the surface reaction CH3C(CH2)CHC(CH3)CH2O(ads) + O(ads) → CH3C(CH)CHC(CH3)CH2O(ads) + OH(ads) on Ru(10-11) was studied in non-spin-polarized r2SCAN+rVV10//rev-vdW-DF2 (remark: the same calculation in rev-vdW-DF2 missed its lab check; these minima needn't be the lowest), where its ΔE‡_fwd relative to the local minimum adjoining the TS on the reactant side equals 1.468 eV and its reverse reaction barrier, E_b,rev, from the minimum reached by downhill relaxation from the TS to the product side equals 1.054 eV.
Within non-spin-polarized r2SCAN+rVV10//rev-vdW-DF2, the dissociation of adsorbed MoBr2 into adsorbed MoBr and Br on Mo(110) (remark: the same calculation in rev-vdW-DF2 missed its lab check; these minima needn't be the lowest) is found to have a ΔE‡_fwd relative to the local minimum adjoining the TS on the reactant side of 0.241 eV and a reverse reaction barrier, E_b,rev, from the minimum reached by downhill relaxation from the TS to the product side of 0.399 eV.